DFT results

CuNi3Al6 (Amm2) was studied in r²SCAN+rVV10 (remark: doubtful: it includes the strain energy of another functional's geometry), where its E_f equals -0.43 eV per atom.
The (100) surface of Ru1 Sb2 Y1 (P4/nmm) (13.0 Å film) was studied in HSE12s, where its WF equals 4.02 eV.
Within r²SCAN+SOC, a neutral Rh vacancy (site 1 of 2) in Rh2Pt (Pnma) (24-atom cell, Rh-rich) (remark: doubtful: it includes the strain energy of another functional's geometry) is found to have a defect formation energy of 1.32 eV.
Within vdW-DF3-opt2, ordered Cd₀.₈Zn₀.₂Se₀.₂Te₀.₈ (R3m) (remark: doubtful: it includes the strain energy of another functional's geometry) is found to have an E_f of -0.40 eV per atom.
Within LDA, the neutral hydrogen interstitial (Hᵢ) in Al1 Ir2 Mo12 Pt1 (Pmm2) (32-atom cell) is found to have a mean density of states in a window of roughly ±0.4 eV centred on EF of 0.846 states/eV per atom.
The neutral boron interstitial (Bᵢ) in Hf1 Mg1 Pt14 (P4/mmm) (32-atom cell) was studied in HSEsol, where its mean density of states in a window of roughly ±0.4 eV centred on EF equals 0.692 states/eV per atom.
Cl6 Pd1 Tl2 (Fm3̄m) was studied in r²SCAN, where its me* equals 0.65 m0.
Within r²SCAN+SOC, Ca2 Ni1 Pt3 Si4 (P4̄m2) is found to have a mean density of states in a window of roughly ±0.4 eV centred on EF of 0.452 states/eV per atom.
Within PBEsol, the (100) surface of Sn1 Ta2 (I4/mmm) (8.8 Å film) is found to have a specific surface energy of 2.36 J m-2.
Within PBEsol, a platinum-on-palladium substitution (Pt(Pd)) (12-fold site) in Ag1 Pd5 Se1 (P4/mmm) (1 in 20) is found to have an energy of substitution of 0.15 eV.
The (110) surface of In4 Mn1 Rh5 (P4/mmm) (6.7 Å film) was studied in HSE06 (remark: doubtful: it includes the strain energy of another functional's geometry), where its specific surface energy equals 1.46 J m-2.
Within PET-MAD-S 1.6 (machine-learned potential), Hf2 S4 Se2 Ti1 (Cm) (remark: doubtful: it includes the strain energy of another functional's geometry) is found to have an E_f of -1.63 eV per atom.
As1 B2 Nb4 Sn1 (P6̄m2) was studied in MACE-MPA-0 (machine-learned potential) (remark: without LO-TO splitting), where its highest phonon wavenumber at q = 0 (without LO–TO splitting) equals 490 cm⁻¹.
Within r²SCAN+D3(BJ)-ATM, Li substituting for Ta in Ba2LaTaO6 (R-3) (1 in 4) is found to have an energy of substitution of 13.49 eV.
A neutral calcium-site vacancy (V(Ca)) in Al2 Ca1 Zn4 (I4/mmm) (28-atom cell, from the pure elements) was studied in PBEsol, where its defect formation energy equals 1.73 eV.
Within LDA, a fluorine-on-sulfur substitution (F(S)) in As1 Cu3 S4 (P4̄3m) (1 in 16) is found to have an energy of substitution of -1.80 eV.
Within LDA+U, a (100) film of LaRhPdP2 (about 8 Å thick (on the ordered crystal's own axes)) is found to have a WF of 4.31 eV.
A silicon-on-boron substitution (Si(B)) (next to 2 N) in As1 B5 N2 P2 (I4̄m2) (1 in 25) was studied in r²SCAN+D3(BJ), where its energy of substitution equals 1.48 eV.
Neutral indium on the zinc site (In(Zn)) (4-fold site) in Al4 In1 La2 Zn3 (P4̄m2) (30-atom cell, from the pure elements) was studied in PBEsol, where its defect formation energy equals 0.19 eV.
Within SevenNet-l3i5 (machine-learned potential), a lutetium-on-strontium substitution (Lu(Sr)) in C1 Cs1 F1 O3 Sr1 (Amm2) (1 in 4) is found to have an energy of substitution of 0.39 eV.
The (110) surface of Ag1 S1 Sc1 Se2 Sr1 (Cmcm) (11.5 Å film) was studied in HSE06, where its calculated smallest direct gap equals 2.428 eV.
Within r²SCAN, the (112̄0) surface of In1 Sc2 Se1 (P6₃/mmc) (7.3 Å film) is found to have a mean density of states in a window of roughly ±0.2 eV centred on EF of 0.763 states/eV per atom.
Within HSE06+D3(BJ), a neutral Se vacancy (site 1 of 2) in Hf2NbSe2Te4 (P3m1) (36-atom cell, from the pure elements) (remark: doubtful: it includes the strain energy of another functional's geometry) is found to have a defect formation energy of 4.74 eV.
The neutral hydrogen interstitial (Hᵢ) in Ag1 As1 Se4 Tl2 (P1) (32-atom cell) was studied in HSE06, where its calculated largest energy gap near the Fermi level equals 0.932 eV and its calculated energy of the lowest unoccupied state relative to the highest occupied state equals 0.000 eV.
Within WC, CsKLaBiSe4 (P2/m) is found to have a mean atomic volume of 32.8 Å³ per atom.
Within rVV10, HfTe3 (P-1) is found to have a mean density of states in a window of roughly ±0.4 eV centred on EF of 0.354 states/eV per atom.
Within r²SCAN+rVV10, the (101) surface of Ruddlesden-Popper Sr₃Fe₂O₆ (3.7 Å film) (remark: not the ground state) is found to have an EA of 2.77 eV.
Within HSE06, the (001) surface of Pd1 Rh4 (Immm) (6.7 Å film) (remark: doubtful: it includes the strain energy of another functional's geometry) is found to have a specific surface energy of 2.52 J m-2.
Within r²SCAN+D3(BJ), a 2D form of As1 Sb1 Te3 (Pnma) (1 layer) is found to have a calculated energy gap of 0.91 eV.
Neutral aluminum on the nickel site (Al(Ni)) in Al3 Ni2 Sc1 (P6₃/mmc) (48-atom cell) was studied in r²SCAN+rVV10, where its mean density of states in a window of roughly ±0.4 eV centred on EF equals 0.392 states/eV per atom.
Within BEEF-vdW, a neutral tungsten-site vacancy (V(W)) in Cu1 Nb4 Ru1 W2 (R3̄m) (32-atom cell, from the pure elements) (remark: doubtful: it includes the strain energy of another functional's geometry) is found to have a defect formation energy of 1.33 eV.
Within LDA, Ag2AlGaSe4 (Pc) (remark: doubtful: it includes the strain energy of another functional's geometry) is found to have an E_f of -0.46 eV per atom.